First-principles data

| Crystal | Space group | System | Theory | Remark | Result |
|---|---|---|---|---|---|
| Co<sub>4</sub>Hf<sub>8</sub>Sb<sub>3</sub>Sn | Cm | - | PBEsol+DMFT | - | maximum long-time d-shell magnetic moment in the paramagnetic phase 0.131 μ_B; maximum short-time (τ = 0) d-shell moment 1.437 μ_B; quasiparticle mass renormalization 1.106 |
| Fe<sub>2</sub>NS<sub>3</sub> | C2/m | C2/m site ordering, fraction of unlike pairs = 0% | PBEsol+DMFT | - | maximum long-time d-shell magnetic moment in the paramagnetic phase 1.301 μ_B; maximum short-time (τ = 0) d-shell moment 1.979 μ_B; quasiparticle mass renormalization 3.028 |
| Cr2Ir2Co2GaSi | P-4m2 | - | PBEsol+DMFT | - | maximum long-time d-shell magnetic moment in the paramagnetic phase 3.096 μ_B; maximum short-time (τ = 0) d-shell moment 3.409 μ_B |
| CoGeRh<sub>2</sub> | I4/mmm | - | PBEsol+DMFT | - | maximum long-time d-shell magnetic moment in the paramagnetic phase 1.417 μ_B; maximum short-time (τ = 0) d-shell moment 1.817 μ_B; quasiparticle mass renormalization 2.884 |
| Co<sub>5</sub>Fe<sub>2</sub>Ni<sub>3</sub> | C2/m | - | PBEsol+DMFT | - | maximum long-time d-shell magnetic moment in the paramagnetic phase 1.935 μ_B; maximum short-time (τ = 0) d-shell moment 2.432 μ_B |
| C<sub>4</sub>PV<sub>4</sub>W | R-3m | - | PBEsol+DMFT | - | maximum long-time d-shell magnetic moment in the paramagnetic phase 0.258 μ_B; maximum short-time (τ = 0) d-shell moment 1.799 μ_B; quasiparticle mass renormalization 1.219 |
| Cr<sub>2</sub>Ga<sub>5</sub>Ti | I4/mmm | - | PBEsol+DMFT | not the ground state | maximum long-time d-shell magnetic moment in the paramagnetic phase 3.131 μ_B; maximum short-time (τ = 0) d-shell moment 3.478 μ_B |
| PtS<sub>2</sub>Se<sub>2</sub>V | Pm | lattice fixed to that of TaPtS<sub>2</sub>Se<sub>2</sub> | PBEsol+DMFT | - | maximum long-time d-shell magnetic moment in the paramagnetic phase 1.037 μ_B; maximum short-time (τ = 0) d-shell moment 1.972 μ_B; quasiparticle mass renormalization 2.344 |
| Mo3Au | Pm-3n | - | PBEsol+DMFT | - | maximum long-time d-shell magnetic moment in the paramagnetic phase 0.096 μ_B; maximum short-time (τ = 0) d-shell moment 1.782 μ_B; quasiparticle mass renormalization 1.123 |
| AgTi<sub>2</sub> | Cmcm | - | PBEsol+DMFT | - | maximum long-time d-shell magnetic moment in the paramagnetic phase 0.438 μ_B; maximum short-time (τ = 0) d-shell moment 1.730 μ_B; quasiparticle mass renormalization 1.397 |
| BiFeSbSc<sub>3</sub>Ti<sub>3</sub> | P-62c | - | PBEsol+DMFT | - | maximum long-time d-shell magnetic moment in the paramagnetic phase 0.654 μ_B; maximum short-time (τ = 0) d-shell moment 1.915 μ_B; quasiparticle mass renormalization 1.269 |
| Fe<sub>6</sub>InSb | P4/mmm | +3.6% (001) biaxial strain | PBEsol+DMFT | - | maximum long-time d-shell magnetic moment in the paramagnetic phase 2.247 μ_B; maximum short-time (τ = 0) d-shell moment 2.559 μ_B |
| B<sub>6</sub>CrNb<sub>2</sub> | P6/mmm | - | PBEsol+DMFT | - | maximum long-time d-shell magnetic moment in the paramagnetic phase 1.150 μ_B; maximum short-time (τ = 0) d-shell moment 2.224 μ_B; quasiparticle mass renormalization 2.284 |
| L12 FePd3 | Pm-3m | at 7.5 GPa | PBEsol+DMFT | - | maximum long-time d-shell magnetic moment in the paramagnetic phase 2.968 μ_B; maximum short-time (τ = 0) d-shell moment 3.081 μ_B |
| molybdenum(IV) selenide | P-6m2 | - | PBEsol+DMFT | - | maximum long-time d-shell magnetic moment in the paramagnetic phase 0.064 μ_B; maximum short-time (τ = 0) d-shell moment 1.749 μ_B |
| AlIrLiNb | F-43m | - | PBEsol+DMFT | - | maximum long-time d-shell magnetic moment in the paramagnetic phase 0.000 μ_B; maximum short-time (τ = 0) d-shell moment 1.722 μ_B |